compound & system & method & remark & segregation energy relative to the film centre, negative if favourable [eV per Mg] \\
\hline
a free-standing (110) film of 6 cation layers cut from rutile (P42/mnm) TiO2 & 2×1 cell, bare, doped with 1 Mg for Ti and 1 O vacancy per 38 Å² cell, dopants in the outermost cation layer & LDA on r2SCAN+rVV10 geometries & the same calculation in r2SCAN+rVV10 missed its lab check & -0.440 \\